When Cᵢ in 4H-silicon carbide (space group No. 186) (4H polytype, charge 0, spin 1, about Cs symmetry, nucleus: C with 4 Si at 1.85 to 1.91 Å, 3.75 Å from the atom with the most spin, mean of 4 alike) is calculated with HSE06 hybrid DFT, the A_iso(¹³C) is 17.3 MHz, the dipolar ¹³C hyperfine coupling constant T (A∥ = a_iso + 2T) is 1.57 MHz, the spin density integrated over the atom's Voronoi cell is 0.032 electrons, the integrated s spin density inside the atomic PAW sphere is 0.005 electrons and the p-projected spin magnetization within the atom's PAW sphere is 0.013 electrons.